Relaxed structures from a DFT study of interstitial O near the interface of amorphous Al2O3 on amorphous InGa3Zn2O8

They can include metastable forms and reference structures, such as a clean host or a free molecule. Learned potentials proposed many of the starting structures, and made any amorphous part.

A periodic cell (Al52Ga30In10O159Zn20), relaxed in r2SCAN:
271
Lattice="11 0 0 0 11 0 0 0 25.3497" pbc="T T T"
Ga 8.342 3.885 0.222
O 7.84 9.366 0.211
O 0.262 9.871 0.257
In 2.484 3.879 0.433
Zn 7.54 0.325 0.732
Zn 3.578 0.667 0.696
O 5.554 7.164 0.652
Ga 9.555 9.063 0.921
Ga 5.52 5.221 0.955
Ga 3.413 7.312 1.011
O 5.765 3.181 1.212
O 3.659 5.438 1.164
O 8.897 5.444 1.171
O 1.486 7.695 1.195
In 10.939 6.168 1.267
O 8.967 2.801 1.592
O 0.347 0.95 1.71
O 2.961 2.278 1.692
Zn 10.908 2.827 1.675
O 3.278 10.069 1.713
Zn 1.425 9.673 1.878
O 8.948 10.525 2.123
O 6.252 0.345 2.205
O 0.734 4.429 2.317
O 9.812 7.775 2.326
Ga 6.01 2.094 2.644
O 5.986 5.53 2.776
Zn 8.24 6.358 2.808
O 3.911 7.79 2.782
Ga 10.281 0.342 3.102
O 7.213 7.976 3.108
Zn 8.702 3.675 3.258
Ga 5.583 7.277 3.418
Ga 3.818 9.825 3.444
Ga 2.816 1.998 3.482
In 7.25 9.99 3.489
O 0.349 9.802 3.568
Zn 4.692 4.579 3.816
O 4.626 2.531 3.886
O 7.281 2.476 3.923
O 0.884 6.7 3.851
Ga 10.657 8.058 3.961
O 2.833 0.312 4.108
Ga 1.205 4.794 4.063
O 10.01 1.811 4.192
O 8.692 5.204 4.341
Zn 2.744 7.098 4.315
O 5.376 9.691 4.405
O 1.692 2.897 4.594
O 3.028 5.175 4.572
O 8.628 10.645 4.94
O 2.881 8.882 5.016
Ga 8.318 1.498 5.144
Zn 1.55 10.335 5.101
O 5.058 7.179 5.214
O 5.836 4.365 5.463
Ga 5.493 2.552 5.618
O 10.031 8.006 5.662
Zn 10.767 2.816 5.8
O 0.485 4.688 5.817
O 6.628 1.159 6.044
Ga 4.51 8.812 6.005
In 7.77 4.816 6.272
O 8.869 2.769 6.424
In 2.412 3.848 6.508
Zn 4.854 5.803 6.503
Zn 10.755 6.336 6.584
O 4.029 2.431 6.74
In 9.128 9.592 6.737
O 0.566 10.334 6.691
O 4.462 10.441 6.973
O 7.082 9.209 7.232
Ga 6.241 10.822 7.264
O 0.976 2.416 7.438
O 9.213 5.656 7.457
O 1.334 7.084 7.478
Zn 1.688 0.592 7.704
O 3.515 5.128 7.658
O 6.379 6.084 7.703
O 4.186 8.079 7.811
Ga 0.866 8.785 7.778
O 6.604 3.536 7.873
O 8.973 0.256 8.12
In 8.048 2.144 8.386
Ga 4.595 2.042 8.454
O 10.135 8.832 8.482
O 6.145 1.024 8.711
Zn 2.939 6.691 8.692
Ga 3.875 9.842 8.719
In 6.177 7.872 8.81
O 2.023 9.684 8.848
O 3.253 0.846 8.935
Ga 5.778 4.82 9.08
Ga 0.372 2.735 9.192
Zn 9.008 5.144 9.247
O 9.614 3.208 9.457
O 4.614 3.365 9.726
O 5.412 9.64 9.749
O 1.63 3.966 9.791
Ga 9.631 10.983 9.85
O 0.25 0.962 9.859
O 4.814 6.309 9.9
Ga 9.531 7.978 9.985
O 7.34 4.72 10.114
O 7.774 7.588 10.105
O 10.178 6.307 10.322
Zn 1.949 0.162 10.357
Zn 6.293 0.188 10.566
O 8.198 1.025 10.578
O 2.188 6.989 10.637
Ga 3.125 3.38 10.785
O 9.888 9.531 11.037
In 0.84 5.446 11.165
O 2.967 9.87 11.315
Zn 7.672 6.158 11.52
O 2.492 1.824 11.57
In 9.123 2.609 11.639
Ga 4.367 6.418 11.694
O 10.99 3.552 11.94
Ga 2.196 8.365 11.92
O 5.335 1.03 12.047
O 3.464 4.728 12.031
O 8.436 4.549 12.31
O 6.046 6.842 12.392
Zn 3.679 0.212 12.518
Ga 1.079 1.597 12.8
O 10.29 1.142 12.854
Ga 9.841 9.086 12.872
O 3.5 7.521 12.976
O 8.517 7.796 12.954
O 0.645 8.346 13.021
O 0.632 5.656 13.281
Ga 6.187 1.895 13.378
O 1.965 0.104 13.502
Ga 6.761 8.197 13.481
O 8.027 2.148 13.635
O 6.009 3.716 13.607
Al 0.036 4.071 13.658
Zn 4.128 4.186 13.731
O 6.594 10.002 13.743
Al 7.84 4.085 13.905
O 1.263 2.885 14.08
Al 0.726 7.064 14.281
O 9.735 10.03 14.45
Ga 9.467 0.953 14.594
O 9.577 4.034 14.642
O 7.515 5.596 14.839
Al 3.768 7.517 14.801
O 4.226 5.718 15.012
O 5.53 1.37 15.084
O 5.796 7.618 15.072
O 3.388 9.321 15.079
Al 2.025 10.494 15.127
O 2.12 6.801 15.27
Al 6.501 10.841 15.262
O 10.37 7.286 15.351
O 3.319 3.439 15.476
Al 5.89 5.805 15.631
Al 8.809 6.499 15.735
Al 1.48 2.523 15.843
O 8.081 0.385 15.892
O 10.573 1.902 15.923
Al 2.59 5.138 15.882
O 2.332 0.97 16.036
Al 9.987 9.003 15.959
O 0.719 9.669 16.042
Al 4.816 2.699 16.144
O 8.305 8.216 16.097
O 0.9 4.29 16.167
Al 9.892 3.578 16.419
O 5.857 4.123 16.461
O 5.781 9.825 16.489
Al 6.624 8.228 16.718
Al 4.114 9.39 16.709
O 8.162 2.882 16.945
O 9.053 5.197 16.954
O 4.128 7.68 17.009
O 6.722 6.383 17.188
Al 7.375 4.429 17.355
Al 8.051 1.217 17.462
O 4.397 1.954 17.648
O 2.734 5.327 17.627
O 2.973 10.213 17.652
O 1.635 2.528 17.814
Al 1.221 9.631 17.77
Al 2.773 1.038 17.916
Al 2.971 7.002 18.148
O 10.268 9.113 18.095
O 10.388 3.462 18.233
Al 1.266 4.352 18.213
O 1.495 7.966 18.234
O 6.624 0.627 18.323
O 6.93 8.56 18.449
O 9.441 0.81 18.484
O 0.975 0.197 18.602
Al 0.013 1.802 18.554
O 0.205 5.745 18.581
Al 7.329 6.854 18.923
Al 10.838 7.445 18.937
Al 9.549 5.061 18.956
O 7.587 4.786 19.081
O 9.078 6.878 19.097
Al 5.227 1.571 19.2
Al 9.539 10.241 19.341
Al 6.469 10.082 19.366
O 3.498 0.948 19.664
O 4.829 9.355 19.68
O 3.552 6.824 19.788
O 1.944 4.255 20.026
O 6.046 2.921 20.126
O 6.049 6.455 20.093
O 8.041 10.065 20.232
O 0.541 1.881 20.276
Al 1.064 0.138 20.487
Al 6.231 4.708 20.511
O 5.807 0.471 20.618
O 2.203 9.743 20.595
O 9.857 4.699 20.679
O 0.273 7.493 20.668
Al 4.982 7.825 20.655
Al 3.877 10.493 20.677
Al 3.013 5.481 20.775
O 10.522 10.296 20.776
Al 1.385 3.05 21.217
O 4.438 4.6 21.373
Al 6.643 1.829 21.481
Al 0.12 5.811 21.535
Al 1.82 8.154 21.536
O 6.336 8.565 21.644
O 1.882 6.252 21.895
O 3.672 8.199 21.905
Al 7.691 9.573 21.903
O 8.323 2.34 21.976
O 7.258 4.875 22.026
Al 8.939 4.202 22.142
O 2.753 2.445 22.236
O 1.09 0.371 22.287
O 0.506 3.998 22.39
O 4.001 10.939 22.483
Al 10.704 10.159 22.599
Al 4.192 3.394 22.657
O 9.174 9.047 22.727
O 5.686 2.458 22.844
O 9.856 6.034 22.763
O 7.179 0.092 22.86
Al 2.559 0.825 23.043
O 0.887 8.798 23.035
Al 6.642 5.754 23.442
O 5.064 6.38 23.394
Al 8.51 1.35 23.467
Al 4.27 7.903 23.506
Al 5.449 10.81 23.538
Al 9.307 7.462 23.553
O 10.014 0.468 23.87
O 9.31 3.768 23.937
O 7.636 7.1 24.042
Al 0.078 3.97 24.066
O 5.44 9.141 24.141
O 4.076 3.486 24.421
O 2.935 7.988 24.645
O 2.154 0.546 24.698
Al 5.736 2.599 24.774
O 6.667 4.564 24.817
Al 1.106 8.356 24.785
O 5.155 0.866 24.915
O 7.564 1.913 24.867
O 0.943 5.168 25.009
O 10.314 7.678 24.998
O 0.558 2.589 25.061
Al 6.635 8.193 25.062
Al 0.438 0.735 25.208

A periodic cell (Al52Ga30In10O159Zn20, charge +1, net moment 1 μB), relaxed in r2SCAN:
271
Lattice="11 0 0 0 11 0 0 0 25.3497" pbc="T T T"
Ga 8.36 3.86 0.213
O 7.865 9.364 0.235
O 0.292 9.899 0.288
In 2.525 3.896 0.412
Zn 7.549 0.317 0.675
Zn 3.612 0.667 0.673
O 5.635 7.188 0.777
Ga 9.594 9.083 0.912
Ga 5.55 5.223 0.951
Ga 3.43 7.327 1.018
O 8.945 5.426 1.136
O 5.797 3.177 1.207
O 3.691 5.456 1.166
In 10.964 6.179 1.194
O 1.509 7.711 1.202
O 8.985 2.78 1.605
O 2.994 2.29 1.667
Zn 10.934 2.876 1.673
O 3.305 10.1 1.738
O 0.38 0.994 1.769
Zn 1.458 9.69 1.896
O 9.005 10.54 2.129
O 6.29 0.345 2.161
O 0.759 4.489 2.316
O 9.869 7.774 2.308
Ga 6.026 2.076 2.616
Zn 8.302 6.369 2.729
O 6.013 5.473 2.8
O 3.929 7.803 2.797
Ga 10.304 0.371 3.144
O 7.282 7.959 3.128
Zn 8.688 3.615 3.26
Ga 5.631 7.259 3.3
Ga 2.802 1.997 3.441
In 7.31 9.984 3.416
Ga 3.863 9.861 3.459
O 0.389 9.823 3.599
O 4.634 2.519 3.864
Zn 4.747 4.549 3.871
O 0.973 6.749 3.943
Ga 10.707 8.075 3.929
O 7.246 2.423 3.983
O 2.858 0.341 4.136
Ga 1.251 4.844 4.052
O 9.973 1.827 4.291
O 8.746 5.193 4.268
Zn 2.825 7.158 4.378
O 5.455 9.795 4.364
O 1.719 2.956 4.543
O 3.105 5.208 4.684
O 8.634 10.644 4.93
O 3.031 8.929 5.077
Zn 1.625 10.297 5.128
Ga 8.285 1.472 5.233
O 5.228 7.22 5.162
Ga 5.506 2.414 5.551
O 5.884 4.255 5.605
O 10.001 7.988 5.602
Zn 10.748 2.871 5.784
O 0.485 4.698 5.799
Ga 4.776 8.905 5.963
In 7.798 4.925 6.117
O 6.675 1.154 6.22
Zn 4.803 5.861 6.385
O 8.762 2.862 6.521
In 2.419 3.886 6.477
Zn 10.714 6.334 6.503
O 4.039 2.5 6.707
In 8.999 9.468 6.652
O 0.536 10.325 6.673
O 4.599 10.525 6.976
O 6.968 9.06 7.098
O 0.985 2.463 7.396
O 9.09 5.804 7.407
O 1.209 7.097 7.495
Ga 6.372 10.789 7.583
Zn 1.539 0.602 7.68
O 3.461 5.24 7.7
O 4.265 8.079 7.749
O 6.186 5.789 7.814
Ga 0.779 8.806 7.766
O 8.61 0.121 8.075
Ga 4.405 1.923 8.396
In 8.101 2.162 8.446
O 10.053 8.96 8.524
Ga 3.881 9.811 8.588
O 3.13 0.72 8.85
O 6.133 1.359 8.754
Zn 2.732 6.92 8.757
In 6.171 7.77 8.757
O 2.066 9.456 8.875
Ga 4.904 4.995 8.962
Ga 0.427 2.693 9.177
Zn 9.188 5.154 9.16
O 9.71 3.212 9.423
O 5.622 9.859 9.441
O 7.471 4.114 9.537
O 0.237 0.817 9.597
O 4.326 3.323 9.585
Ga 9.582 10.867 9.731
O 1.57 3.965 9.845
O 4.557 6.529 9.972
O 7.755 7.411 10.003
Ga 9.478 7.966 9.993
O 6.508 4.721 10.196
Zn 1.903 10.992 10.317
O 10.11 6.3 10.373
O 8.267 1.062 10.505
Zn 6.319 0.343 10.576
O 1.96 7.003 10.667
Ga 3.002 3.322 10.87
O 9.809 9.509 11.04
In 0.74 5.41 11.266
O 3.029 9.792 11.289
O 2.4 1.695 11.473
In 9.192 2.595 11.71
Zn 7.776 6.266 11.696
Ga 4.374 6.424 11.812
Ga 2.154 8.34 11.941
O 5.309 1.065 12.05
O 3.525 4.675 12.034
O 0.013 3.546 12.082
O 8.302 4.475 12.187
O 6.046 6.912 12.393
Zn 3.693 0.144 12.513
O 10.293 1.031 12.819
Ga 1.071 1.487 12.804
O 8.491 7.837 12.946
Ga 9.838 9.113 12.899
O 3.451 7.505 13.017
O 0.614 8.354 13.051
Ga 6.195 1.876 13.416
O 0.67 5.654 13.351
O 1.993 0.007 13.487
Ga 6.745 8.239 13.535
O 8.042 2.095 13.612
O 6.018 3.693 13.646
Zn 4.138 4.14 13.767
Al 7.862 4.1 13.848
O 6.563 10.042 13.761
Al 0.178 4.056 13.89
O 1.39 2.755 14.032
Al 0.725 7.081 14.328
O 9.715 10.026 14.484
Ga 9.453 0.936 14.604
O 9.55 3.991 14.617
O 7.523 5.616 14.796
Al 3.765 7.519 14.857
O 4.223 5.714 15.004
O 5.526 1.367 15.111
O 5.791 7.619 15.09
O 3.424 9.319 15.11
Al 2.051 10.468 15.145
O 2.12 6.832 15.317
Al 6.49 10.844 15.306
O 10.356 7.289 15.377
O 3.333 3.436 15.503
Al 5.901 5.796 15.621
Al 1.529 2.507 15.816
O 0.868 4.293 15.835
Al 8.791 6.505 15.754
O 8.072 0.386 15.915
O 10.58 1.896 15.894
Al 2.564 5.138 15.855
O 2.352 0.951 16.04
Al 9.987 9.004 16
O 0.731 9.655 16.042
O 8.294 8.228 16.099
Al 4.829 2.702 16.171
Al 9.851 3.554 16.396
O 5.865 4.13 16.47
O 5.787 9.812 16.523
Al 6.631 8.221 16.746
Al 4.124 9.372 16.757
O 9.049 5.182 16.942
O 8.157 2.874 16.97
O 4.119 7.651 17.014
O 6.746 6.378 17.178
Al 7.376 4.427 17.372
Al 8.043 1.212 17.486
O 2.665 5.298 17.603
O 4.4 1.955 17.667
O 2.974 10.207 17.669
O 1.645 2.579 17.759
Al 1.226 9.633 17.773
Al 2.777 1.036 17.918
Al 2.946 6.974 18.146
O 10.272 9.13 18.088
O 10.422 3.478 18.193
O 1.491 7.966 18.237
O 6.62 0.622 18.341
Al 1.298 4.339 18.357
O 9.453 0.823 18.483
Al 0.019 1.808 18.526
O 6.936 8.546 18.473
O 0.994 0.224 18.575
O 0.226 5.736 18.593
Al 9.563 5.069 18.948
Al 7.345 6.845 18.939
Al 10.851 7.443 18.955
O 7.602 4.791 19.091
O 9.094 6.878 19.075
Al 5.226 1.569 19.22
Al 9.549 10.255 19.344
Al 6.472 10.072 19.391
O 3.487 0.955 19.678
O 4.819 9.361 19.657
O 3.553 6.803 19.775
O 6.054 2.922 20.135
O 1.993 4.244 20.072
O 6.056 6.452 20.099
O 0.572 1.907 20.24
O 8.057 10.086 20.233
Al 1.088 0.16 20.473
Al 6.24 4.71 20.529
O 5.803 0.47 20.634
Al 5 7.84 20.641
O 2.205 9.749 20.595
O 9.879 4.711 20.672
O 0.278 7.508 20.678
Al 3.881 10.488 20.679
Al 3.038 5.502 20.827
O 10.543 10.327 20.767
Al 1.408 3.03 21.246
O 4.468 4.618 21.404
Al 6.663 1.825 21.483
Al 0.134 5.834 21.534
Al 1.825 8.154 21.533
O 6.34 8.59 21.631
O 1.889 6.251 21.929
O 3.685 8.184 21.895
Al 7.705 9.573 21.897
O 8.346 2.345 21.963
O 7.28 4.883 22.036
Al 8.965 4.21 22.138
O 1.102 0.415 22.273
O 2.783 2.449 22.259
O 0.504 3.976 22.389
O 4.01 10.925 22.492
Al 10.725 10.18 22.587
Al 4.223 3.398 22.665
O 9.197 9.058 22.72
O 5.715 2.463 22.848
O 9.874 6.029 22.776
O 7.205 0.1 22.862
Al 2.577 0.822 23.047
O 0.919 8.837 23.04
Al 8.543 1.366 23.456
Al 6.662 5.764 23.451
O 5.089 6.391 23.489
Al 9.328 7.472 23.543
Al 4.294 7.91 23.496
Al 5.473 10.796 23.529
O 10.04 0.477 23.883
O 9.331 3.75 23.935
Al 0.094 3.964 24.061
O 7.664 7.108 24.055
O 5.46 9.141 24.167
O 4.113 3.489 24.428
O 2.165 0.553 24.704
O 2.968 8.018 24.657
Al 5.765 2.599 24.764
O 6.697 4.568 24.827
Al 1.144 8.395 24.781
O 5.191 0.864 24.905
O 7.595 1.927 24.861
O 0.984 5.165 24.981
O 10.349 7.708 24.983
O 0.568 2.599 25.087
Al 6.653 8.185 25.078
Al 0.456 0.753 25.233

A periodic cell (Al52Ga30In10O159Zn20, charge +2), relaxed in r2SCAN:
271
Lattice="11 0 0 0 11 0 0 0 25.3497" pbc="T T T"
Ga 8.359 3.863 0.213
O 7.875 9.377 0.229
O 0.291 9.902 0.291
In 2.515 3.895 0.42
Zn 7.584 0.338 0.702
Zn 3.604 0.667 0.685
O 5.599 7.168 0.693
Ga 9.596 9.086 0.921
Ga 5.538 5.212 0.962
Ga 3.426 7.323 1.026
O 8.943 5.434 1.124
O 5.796 3.187 1.211
O 3.681 5.451 1.177
In 10.967 6.18 1.203
O 1.51 7.715 1.208
O 8.982 2.787 1.605
O 2.991 2.288 1.67
Zn 10.931 2.874 1.684
O 3.307 10.086 1.731
O 0.375 0.993 1.776
Zn 1.455 9.701 1.904
O 9.007 10.549 2.13
O 6.293 0.351 2.161
O 0.763 4.486 2.316
O 9.865 7.774 2.312
Ga 6.026 2.081 2.619
Zn 8.295 6.371 2.725
O 6.008 5.494 2.798
O 3.941 7.797 2.799
O 7.261 7.975 3.05
Ga 10.3 0.374 3.162
Zn 8.69 3.62 3.269
Ga 5.633 7.267 3.348
Ga 2.805 2.001 3.447
In 7.31 9.992 3.421
Ga 3.867 9.857 3.455
O 0.387 9.824 3.604
O 4.634 2.525 3.864
Zn 4.75 4.554 3.875
O 0.963 6.742 3.938
Ga 10.705 8.075 3.933
O 7.248 2.431 3.98
O 2.861 0.337 4.127
Ga 1.256 4.837 4.057
O 9.974 1.846 4.293
O 8.73 5.207 4.268
Zn 2.81 7.159 4.368
O 5.457 9.777 4.361
O 1.728 2.962 4.55
O 3.109 5.219 4.692
O 8.652 10.653 4.919
O 3.034 8.923 5.069
Zn 1.633 10.299 5.13
Ga 8.284 1.481 5.234
O 5.26 7.222 5.191
Ga 5.502 2.415 5.553
O 5.877 4.256 5.605
O 9.996 7.987 5.606
Zn 10.735 2.881 5.807
O 0.488 4.7 5.806
Ga 4.768 8.904 5.97
In 7.785 4.936 6.126
O 6.67 1.144 6.202
Zn 4.788 5.857 6.392
O 8.752 2.869 6.524
In 2.422 3.886 6.491
Zn 10.727 6.343 6.502
O 4.036 2.492 6.708
In 9.016 9.487 6.656
O 0.545 10.32 6.673
O 4.592 10.521 6.975
O 6.984 9.075 7.1
O 0.986 2.463 7.4
O 9.113 5.795 7.399
O 1.23 7.097 7.48
Ga 6.366 10.793 7.57
Zn 1.543 0.602 7.682
O 3.479 5.227 7.721
O 4.266 8.077 7.749
O 6.199 5.804 7.796
Ga 0.792 8.803 7.77
O 8.641 0.136 8.072
Ga 4.407 1.922 8.399
In 8.104 2.167 8.457
O 10.063 8.95 8.518
Ga 3.882 9.81 8.596
O 6.136 1.349 8.745
In 6.179 7.779 8.748
Zn 2.752 6.906 8.755
O 3.132 0.719 8.854
O 2.071 9.451 8.883
Ga 4.953 4.989 8.979
Ga 0.437 2.687 9.185
Zn 9.175 5.148 9.155
O 9.722 3.201 9.436
O 5.619 9.853 9.442
O 7.501 4.118 9.479
O 0.247 0.812 9.605
O 4.339 3.319 9.587
Ga 9.591 10.868 9.731
O 1.577 3.961 9.852
O 4.566 6.529 9.969
O 7.76 7.417 9.997
Ga 9.485 7.963 9.986
O 6.533 4.714 10.188
Zn 1.907 10.989 10.322
O 10.114 6.291 10.357
O 8.263 1.049 10.508
Zn 6.318 0.334 10.573
O 1.969 7.001 10.658
Ga 3.016 3.32 10.867
O 9.814 9.504 11.035
In 0.746 5.411 11.258
O 3.036 9.791 11.291
O 2.4 1.7 11.479
In 9.181 2.584 11.699
Zn 7.747 6.263 11.668
Ga 4.368 6.421 11.808
Ga 2.156 8.341 11.934
O 5.31 1.064 12.047
O 3.525 4.676 12.032
O 10.977 3.569 12.08
O 8.266 4.47 12.18
O 6.038 6.909 12.396
Zn 3.697 0.143 12.512
O 10.293 1.039 12.818
Ga 1.073 1.481 12.806
O 8.489 7.826 12.943
Ga 9.834 9.103 12.889
O 3.444 7.498 13.016
O 0.615 8.351 13.045
O 0.691 5.649 13.349
Ga 6.192 1.874 13.412
O 1.992 0.005 13.485
Ga 6.745 8.236 13.53
O 8.04 2.1 13.613
O 6.012 3.688 13.662
Zn 4.132 4.141 13.763
O 6.564 10.037 13.762
Al 0.166 4.059 13.874
Al 7.851 4.092 13.857
O 1.374 2.761 14.03
Al 0.732 7.08 14.32
O 9.717 10.024 14.473
Ga 9.452 0.936 14.597
O 9.546 4.007 14.615
O 7.518 5.608 14.806
Al 3.761 7.514 14.849
O 4.218 5.71 15.007
O 5.525 1.363 15.109
O 5.79 7.616 15.09
O 3.416 9.315 15.106
Al 2.042 10.463 15.138
O 2.118 6.832 15.326
Al 6.492 10.843 15.303
O 10.359 7.286 15.367
O 3.324 3.431 15.502
Al 5.894 5.793 15.623
Al 8.796 6.499 15.741
Al 1.522 2.501 15.813
O 8.075 0.385 15.911
O 10.576 1.897 15.894
O 0.858 4.288 15.862
Al 2.56 5.134 15.855
O 2.344 0.941 16.042
Al 9.984 8.999 15.981
O 0.727 9.651 16.046
O 8.297 8.22 16.1
Al 4.827 2.701 16.163
Al 9.862 3.564 16.392
O 5.86 4.128 16.476
O 5.787 9.813 16.524
Al 6.628 8.218 16.737
Al 4.123 9.374 16.743
O 8.165 2.881 16.966
O 9.056 5.192 16.951
O 4.123 7.656 17.018
O 6.739 6.376 17.185
Al 7.376 4.43 17.366
Al 8.05 1.217 17.477
O 2.66 5.298 17.606
O 4.398 1.953 17.661
O 2.982 10.202 17.679
O 1.641 2.568 17.763
Al 1.227 9.63 17.773
Al 2.777 1.035 17.915
Al 2.947 6.975 18.136
O 10.271 9.121 18.101
O 10.425 3.48 18.2
O 1.49 7.964 18.25
O 6.625 0.631 18.339
Al 1.292 4.329 18.343
O 9.451 0.819 18.488
Al 0.018 1.804 18.528
O 6.937 8.549 18.468
O 0.993 0.216 18.583
O 0.226 5.735 18.624
Al 7.339 6.844 18.931
Al 10.842 7.449 18.943
Al 9.554 5.059 18.953
O 7.599 4.791 19.091
O 9.092 6.876 19.092
Al 5.225 1.578 19.211
Al 9.546 10.25 19.347
Al 6.476 10.083 19.366
O 3.486 0.961 19.676
O 4.835 9.355 19.686
O 3.563 6.8 19.767
O 6.049 2.922 20.138
O 1.989 4.236 20.064
O 6.062 6.456 20.107
O 0.564 1.901 20.246
O 8.047 10.072 20.239
Al 1.087 0.155 20.474
Al 6.244 4.708 20.525
O 5.795 0.468 20.626
Al 4.983 7.819 20.642
O 2.219 9.751 20.605
O 9.864 4.699 20.681
O 0.269 7.501 20.683
Al 3.895 10.51 20.684
Al 3.038 5.49 20.799
O 10.544 10.309 20.77
Al 1.409 3.023 21.245
O 4.461 4.619 21.404
Al 6.654 1.82 21.485
Al 0.119 5.802 21.547
Al 1.828 8.176 21.546
O 6.336 8.581 21.647
O 1.878 6.27 21.882
O 3.684 8.169 21.905
Al 7.707 9.585 21.912
O 8.338 2.341 21.959
O 7.273 4.879 22.036
Al 8.942 4.183 22.137
O 1.101 0.411 22.273
O 2.781 2.444 22.26
O 0.525 3.997 22.387
O 4.01 10.923 22.498
Al 10.722 10.188 22.599
Al 4.218 3.395 22.668
O 9.195 9.061 22.725
O 5.708 2.457 22.849
O 9.871 6.032 22.782
O 7.198 0.109 22.858
O 0.916 8.836 23.043
Al 2.574 0.82 23.054
O 5.095 6.402 23.432
Al 8.543 1.377 23.462
Al 6.674 5.764 23.454
Al 4.295 7.926 23.514
Al 5.471 10.82 23.54
Al 9.332 7.477 23.552
O 10.036 0.482 23.884
O 9.33 3.737 23.924
O 7.663 7.117 24.048
Al 0.094 3.966 24.062
O 5.477 9.15 24.149
O 4.111 3.507 24.428
O 2.16 0.552 24.709
O 2.965 8.015 24.659
Al 5.759 2.607 24.77
O 6.692 4.572 24.823
Al 1.141 8.399 24.793
O 5.175 0.877 24.913
O 7.59 1.933 24.864
O 0.981 5.17 24.979
O 10.352 7.71 24.988
O 0.566 2.602 25.088
Al 6.666 8.2 25.08
Al 0.455 0.757 25.244
